Simulation summary

[r2SCAN+rVV10 shifted to the HSE06 gap] LiUI6 in C2: long-wavelength refractive index = 2.32, electronic part of the relative permittivity (εel) = 5.40, n(589 nm) = 2.80, double refraction at long wavelengths = 0.036, birefringence (λ = 589 nm) = 0.264, direct absorption onset at α = 1 μm⁻¹ = 1.80 eV
[r²SCAN] Pt5CoV4 in Pmmm: Bader volume averaged over V sites = 9.7 Å³, Bader volume averaged over Co sites = 10.7 Å³, Bader volume averaged over Pt sites = 18.2 Å³
[r2SCAN+U] FeBa3NaO6 in R-3c: net magnetic moment μ = 0.00 Bohr magnetons per atom
[r²SCAN] BiAl2Pd8 in Cm: Pd 4d PDOS per atom integrated over occupied states = 9.4, Pd 4d-band center vs. EF (occupied states) = -2.86 eV, Al 3p PDOS per atom integrated over occupied states = 2.0, Al 3p-band center vs. EF (occupied states) = -3.57 eV, Bi 6s PDOS per atom integrated over occupied states = 1.7, Bi 6s-band center vs. EF (occupied states) = -11.55 eV
[r2SCAN+rVV10] AlTlRb2Sb2 in Ibam: average electron effective mass = 0.37 m_0
[r2SCAN+rVV10] C11H14ClN3O2S in P-1: formation energy from the elements = -0.26 eV per atom
[r²SCAN] Fe9ZrMg2 in R-3m: net magnetic moment μ = 1.77 Bohr magnetons per atom
[r²SCAN] NiLaGeSi2 in I4mm: lanthanum 5d density of states at the Fermi energy per eV per lanthanum atom = 0.18, lanthanum 4f density of states at the Fermi energy per eV per lanthanum atom = 0.081, nickel 3d density of states at the Fermi energy per eV per nickel atom = 0.17, germanium 4s density of states at the Fermi energy per eV per germanium atom = 0.013, germanium 4p density of states at the Fermi energy per eV per germanium atom = 0.16, silicon 3p density of states at the Fermi energy per eV per silicon atom = 0.14